Simulation summary

formula & space group & case & lab value & method & remark & result \\
\hline
ordered CdSe$_{0.4}$Te$_{0.6}$ & I$\bar{4}$m2, No. 119 & - & - & RPBE & - & ΔH$_{f}$ -0.5 eV/atom \\
TaLiS2 & P63/mmc & - & - & HSE06 & - & calculated minimum direct band gap 1.249 eV \\
ruthenium & Fm$\bar{3}$m, No. 225 & - & Ru (P63/mmc): bulk modulus = 320.8 GPa (298 K, isothermal) & PBEsol & - & bulk modulus 345 GPa \\
TaReSe$_{4}$ & P$\bar{6}$m2, No. 187 & - & - & PBE+D3(BJ) & - & volumetric mass density 9.313 g/cc; mean NN distance 2.554 Å; a-axis lattice constant 3.385 Å; lattice parameter c 12.28 Å; ⟨d⟩ from the Re site to its 6 NNs 2.522 Å \\
Zn$_{7}$Se$_{2}$Te$_{5}$ & R3m, No. 160 & -2.4% (0001) biaxial strain & - & PBE & - & a-axis lattice constant 4.186 Å; lattice parameter c 74.41 Å; volumetric mass density 5.532 g/cc; mean NN distance 2.565 Å; shortest bond length from Zn to its first coordination sphere 2.480 Å; longest Zn bond length in the first coordination shell 2.674 Å \\
HfMoSe2Te2 & - & sheet & - & PBE & - & mean NN distance 2.668 Å; thickness t measured between outermost atomic centres 3.841 Å; a-axis lattice constant 3.615 Å; lattice constant b 6.240 Å; ⟨d⟩ from the Mo site to its 6 NNs 2.659 Å \\
Pb$_{2}$MgSn$_{2}$Te$_{5}$ & P4mm, No. 99 & - & - & PET-MAD-S 1.6 (machine-learned potential) & - & ΔH$_{f}$ -0.3 eV/atom \\
K3Co2Nb3O12 & P-62m & - & - & PBE+U & - & total magnetic moment per atom 0.0 μ_B/atom \\
ScInGa2N4 & Pm & +1.5% uniaxial strain along [100] & - & PBE & - & total energy per atom referenced to zero strain 1.647 meV/atom; stress along the uniaxial loading direction (positive for tension) 2.668 GPa \\
Ta$_{2}$CSi & R$\bar{3}$m, No. 166 & - & - & PET-MAD-S 1.6 (machine-learned potential) & - & bulk modulus 207 GPa \\
Pb3C2Ge & Pm & - & - & PBE & - & volumetric mass density 8.449 g/cc; mean NN distance 2.398 Å; a-axis lattice constant 7.177 Å; lattice constant b 3.958 Å; lattice parameter c 9.939 Å; conventional unit cell angle β 90.15 ° \\
ordered AcZn$_{0.5}$Hg$_{0.5}$ & Fm$\bar{3}$m, No. 225 & - & - & r²SCAN & - & ΔH$_{f}$ -0.4 eV/atom \\
Ba2SnTiO6 & P4/mmm & +3% biaxial strain in the (001) plane & - & PET-OMat-S (machine-learned potential) & without LO-TO splitting & top zone-centre optical mode 691 cm^-1 \\
MnP-type nickel monosilicide & - & -2.4% (010) biaxial strain & - & r²SCAN & - & density of states N(E) averaged over approximately E$_{F}$ ± 0.2 eV 0.226 states/eV per atom \\
C$_{5}$Si$_{11}$ & Pm, No. 6 & - & - & PBE & - & ΔH$_{f}$ 0.5 eV/atom \\
Hf$_{2}$ZrNbO$_{8}$ & Amm2, No. 38 & [001]–[010] shear strain: +1.5% & - & PET-OMat-S (machine-learned potential) & - & total energy per atom referenced to zero strain 0.226 meV/atom; shear stress τ 0.395 GPa \\
CuRhAs & P-62m & - & - & WC & - & density of states N(E) averaged over approximately E$_{F}$ ± 0.2 eV 0.456 states/eV per atom \\
niobium & - & - & density = 8.56 g/cm³ (288 to 293 K), a = 3.301 Å (bcc, 298 K) & LDA & - & volumetric mass density 9.035 g/cc; mean NN distance 2.810 Å; a-axis lattice constant 3.244 Å; ⟨d⟩ from the Nb site to its 8 NNs 2.810 Å \\
Hf5Nb3N8 & P2/m & - & - & PET-OMAD-S (machine-learned potential) & without LO-TO splitting & top zone-centre optical mode 593 cm^-1 \\
Fe$_{3}$Cu$_{5}$ & Pmm2, No. 25 & - & - & EAM (force field) & without LO-TO splitting & top zone-centre optical mode 279 cm^-1 \\
ordered SnS$_{0.5}$Se$_{0.5}$ & P4/nmm, No. 129 & - & - & r²SCAN & - & volumetric mass density 5.214 g/cc; mean NN distance 2.659 Å; a-axis lattice constant 4.201 Å; lattice parameter c 12.58 Å; ⟨d⟩ from the Sn site to its 6 NNs 3.031 Å \\
ZrVTi2Ge2Si6 & C2 & - & - & PET-OMat-S (machine-learned potential) & - & VRH shear modulus G 96.47 GPa; Hill-averaged Young's modulus 233.3 GPa; VRH Poisson's ratio 0.209; polycrystalline longitudinal sound velocity 7.164 km s⁻¹; transverse wave speed c$_{T}$ in a polycrystalline solid 4.344 km s⁻¹; Debye temperature Θ$_{D}$ from the average sound velocity 580.4 K \\
tantalum arsenide & I4$_{1}$md, No. 109 & -1.5% (001) biaxial strain & - & LDA & - & lattice strain perpendicular to the (001) planes 1.733 % \\
MgGaAlO4 & Imma & +3% biaxial strain in the (001) plane, other dimensions held & - & HSE06@PBE & - & calculated electronic band gap 5.1 eV \\